Calculated properties

With HISS, we obtain for a regular Si-Si bond with added H and F near the interface of SiO2 on Si(001) (model 2) (1.9 Å from interface 1 on the Si side) (remark: one site in one model; not checked against measurements) a passivation reaction energy (negative if exothermic) exchanging atoms with H2 molecules and F2 molecules at a Fermi level at mid-gap of Si of -4.37 eV and a passivation reaction energy (negative if exothermic) from HF (Fermi level at mid-gap of Si) of -1.33 eV.
With r²SCAN, we obtain for an O vacancy with added H and F near the interface of HfO2/SiO2 on Si0.75Ge0.25(001) strained to Si (0.1 Å from SiO2/Si0.75Ge0.25 interface 1 on the upper (001) face of Si0.75Ge0.25, within the amorphous SiO2) (remark: one site in one model; not checked against measurements) a passivation reaction energy (negative if exothermic) exchanging atoms with H2 molecules and F2 molecules at a Fermi level at mid-gap of Si0.75Ge0.25 of -4.21 eV and a passivation reaction energy (negative if exothermic) from HF (Fermi level at mid-gap of Si0.75Ge0.25) of -1.40 eV.